Simulation summary

At the HSE06+D3 level, POI3 (Pmn21) (remark: doubtful: the cell may not be fully relaxed) shows a calculated lowest direct band-gap energy E_dir of 3.283 eV. At the HSE06+D3 level, In3Ga5Se5S3 (P3m1) (external pressure of 2 GPa) shows a calculated lowest direct band-gap energy E_dir of 1.666 eV. According to WC, LaNiCu2 (R3m) has an average DOS within approximately ±0.2 eV of the Fermi level of 0.519 states/eV per atom and an average electron speed at the Fermi level of 3.596 10⁵ m/s. According to PET-MAD-S 1.6 (machine-learned potential), MgGaAlSe2TeS (P1) (P1 order with 67% unlike pairs) has a total energy minus that of the P1 configuration in which 100% of pairs are unlike of 1.547 meV per atom. According to GGA-PBEsol, SrNiGa6 (P4/mmm) (fixed CaNiGa6 cell) has an average DOS within approximately ±0.2 eV of the Fermi level of 0.263 states/eV per atom, a Voigt–Reuss–Hill shear modulus of 44.02 GPa, a Young's modulus E in the Hill approximation of 113.1 GPa, an elastic tensor component C11 of 153.7 GPa, an elastic tensor component C12 of 42.82 GPa and an elastic tensor component C13 of 62.73 GPa. According to rev-vdW-DF2, Ti3VS3Se5 (P3m1) (uniaxial strain ε = +3% along [1-100]) has an average DOS within approximately ±0.4 eV of the Fermi level of 0.520 states/eV per atom, a spin polarization ratio near the Fermi energy of -9.21 %, a maximum spin magnetic moment on a single atom of 0.718 Bohr magnetons, a strain energy per atom of 6.413 meV per atom and a σ_uniaxial (tensile > 0) of 3.423 GPa. According to HSE, Nb8Co4SnSb3 (Cm) (under biaxial strain of -3.6% in the (100) plane) has an average DOS within approximately ±0.4 eV of the Fermi level of 0.511 states/eV per atom, a strain energy per atom of 47.13 meV per atom and a mean biaxial stress (tension positive) of -6.927 GPa. At the MS1 level, BaSrTiS4 (P21/m) shows a calculated band gap Eg of 2.71 eV. At the HSE12+SOC level, BaAgCuSe2 (Cmme) shows a lowest zone-center optical phonon frequency (negative if imaginary) of 29.10 cm-1. According to GGA-PBEsol, hexagonal NiSe (P63/mmc) has a Debye characteristic temperature from elastic data of 276.2 K. According to HSE, In4PAs2Sb (P-4m2) has a calculated band gap Eg of 0.34 eV. According to GGA-PBEsol, WTa2Si2C5 (R3m) (fixed WTi2Si2C5 cell) has an average DOS within approximately ±0.2 eV of the Fermi level of 0.381 states/eV per atom. At the HSE level, Li2SrGeSe4 (I-42m) (external pressure of 0.5 GPa) shows a calculated lowest direct band-gap energy E_dir of 2.257 eV and a median optical transition energy of 6.640 eV. According to GGA-PBEsol, PdPt2BiTe (P21/m) has a ΔEf of -0.17 eV per atom. At the GGA-PBEsol level, NaLuTe2 (R-3m) shows an average volume per atom of 29.7 Å³/atom. At the r²SCAN level, Na2NiCuAs2 (P-6m2) shows an average volume per atom of 19.7 Å³/atom. According to GGA-PBEsol, SrCdS2O8 (R-3) (remark: doubtful) has a hole eff. mass (directional harmonic avg.) of 3.050 m0. According to r²SCAN, Co2Fe2Ni3 (Cm) (fixed Co2Pd2Ni3 cell) has a magnetic moment per atom of 1.70 μB per atom. According to MACE-MPA-0 (machine-learned potential), Ti3MoCo2 (P-3m1) has an average volume per atom of 14.0 Å³/atom. At the SevenNet-0 (machine-learned potential) level, Hf2Ti2BiSb (I4mm) shows a bulk modulus B0 of 113 GPa. At the r²SCAN+SOC level, Sn4C2TeSe (P-6m2) (external pressure of 6 GPa) shows a calculated band gap Eg of 0.00 eV. According to HSE, IrRh6Cd (P4/mmm) has a Voigt–Reuss–Hill shear modulus of 138.6 GPa, a Young's modulus E in the Hill approximation of 351.6 GPa, an elastic tensor component C11 of 414.2 GPa, an elastic tensor component C12 of 179.7 GPa, an elastic tensor component C13 of 179.9 GPa and an elastic tensor component C33 of 377.4 GPa. At the HSE06+D3(BJ) level, EuRuAs (P4/nmm) shows a magnetic moment per atom of 2.54 μB per atom. At the PET-MAD-S 1.6 (machine-learned potential) level, TaNbN2 (P3m1) shows a Voigt–Reuss–Hill shear modulus of 59.31 GPa, a Young's modulus E in the Hill approximation of 164.4 GPa, an elastic tensor component C11 of 290.9 GPa, an elastic tensor component C12 of 195.1 GPa, an elastic tensor component C13 of 163.9 GPa and an elastic tensor component C33 of 626.6 GPa.